YPdAs (P4/nmm), point defect He(i) (q = 0), 24-atom supercell
functional: TASK
N(E) within ~0.4 eV of EF: 0.067 states/eV per atom

MgZnS2 (Pnma), (001) surface, 20.6 Å film
functional: r2SCAN+D3(BJ)-ATM
valence band maximum below the vacuum level: 5.88 eV

SrTa2V2O11 (Cm), point defect Zr(Ta) (site 2 of 2), 1 in every 4 substituted
functional: r2SCAN
remark: doubtful
energy of substitution: 1.45 eV

Ga2B5N6As (Cm), point defect Cd(Ga) (3-fold site), 1 in every 6 substituted
functional: PBEsol
N(E) within ~0.4 eV of EF: 0.018 states/eV per atom

Ru3CuAl4 (Pmmm), point defect Ga(Al) (next to 6 Al and 8 Ru), 1 in every 16 substituted
functional: PBEsol
energy of substitution: 0.70 eV

GdP (Fm-3m), (110) facet, thickness t = 10.0 Å
functional: LDA (VWN)
remark: doubtful: it includes the strain energy of another functional's geometry
surface energy: 1.68 J/m^2

NiWO4 (P2_1/c), (010) facet, thickness t = 7.0 Å
functional: BEEF-vdW
electron affinity: 6.56 eV

NiAs-type ScTe, point defect W(Sc), 1 in every 24 substituted
functional: PET-OMat-S (machine-learned potential)
energy of substitution: 4.59 eV

LaRuFeSi2 (I-4m2), (100) facet, thickness t = 4.1 Å
functional: vdW-DF-cx
magnetic moment per atom: 0.25 μB per atom

LaZnAl (C2/m), (110) surface, 15.8 Å film
functional: HSE06
N(E) within ~0.2 eV of EF: 0.416 states/eV per atom

Hf3Ti2S5Se5 (Cm)
functional: r2SCAN
remark: doubtful: it includes the strain energy of another functional's geometry
formation energy from the elements: -1.56 eV per atom

Y4ZrSi3 (P-31m), vanadium incorporated on the zirconium sublattice, 1 in every 4 substituted
functional: optPBE-vdW
N(E) within ~0.4 eV of EF: 0.734 states/eV per atom
spin polarization near EF: -4.07 %
total spin moment ms of the cell: 1.579 μB
max. atomic spin moment ms: 1.656 μB

Al3PAs2 (C2/m)
functional: r2SCAN
N(E) within ~0.4 eV of EF: 0.304 states/eV per atom
G_Hill: 48.17 GPa
E_VRH: 123.8 GPa
Poisson's ratio νH in the Hill approximation: 0.285
longitudinal sound velocity vl (polycrystalline): 6.211 km/s
speed of sound (shear waves, polycrystal): 3.408 km/s

AgBO2 (I-42d), point defect S(O), 1 in every 16 substituted
functional: DSH
calculated widest band gap in the vicinity of the Fermi level: 3.192 eV
calculated electronic gap between occupied and empty levels: 3.192 eV

Ti2Ge (I4/mmm)
functional: r2SCAN+SOC
average volume per atom: 16.2 Å3/atom

HfNbMn2 (Fm-3m), (110) facet, thickness t = 4.3 Å
functional: PBEsol
WF: 4.08 eV

WMo3Se2Te6 (Cm), neutral Se vacancy (site 1 of 2), 24-atom cell, from the pure elements
functional: PET-OMat-S (machine-learned potential)
remark: doubtful: it includes the strain energy of another functional's geometry
formation energy E_f: 3.13 eV

Nb4ZnAlC2 (P-6m2), point defect V(Nb) (q = 0) (site 1 of 2), 32-atom cell, μi = μi(pure element)
functional: LDA
remark: doubtful: it includes the strain energy of another functional's geometry
formation energy E_f: 4.37 eV

MnFe3 (I4/mmm)
functional: PBEsol
remark: doubtful
longitudinal sound velocity vl (polycrystalline): 7.075 km/s
speed of sound (shear waves, polycrystal): 4.268 km/s
θD from the mean sound velocity: 646.0 K

Nb2MoNi (P4/mmm), (110) facet, thickness t = 4.5 Å
functional: r2SCAN+rVV10
surface energy: 2.54 J/m^2

Y7Au2Te2 (Imm2), point defect Al(Au), 1 in every 6 substituted
functional: r2SCAN+rVV10+SOC
N(E) within ~0.4 eV of EF: 0.848 states/eV per atom

Pd2GeO6, neutral O vacancy (next to 2 Ge and 1 Pd) in a sheet, 27-atom cell
functional: HISS
remark: doubtful
electron affinity: 5.96 eV

Ga4SnSb2Te (I-42m), point defect Bi(Te), 1 in every 4 substituted
functional: HSE06
calculated widest band gap in the vicinity of the Fermi level: 0.350 eV
calculated electronic gap between occupied and empty levels: 0.000 eV

Sc2SbS (Pnma), (001) facet, thickness t = 13.1 Å
functional: PBEsol
surface energy: 1.51 J/m^2